Calculated properties

B3LYP-D4/C-PCM with no outer waters predicts that Hg(NH3)6²⁺ (aq) (singlet with an octahedral ligand arrangement) has a r(Hg–NH₃) of 2.472 angstrom.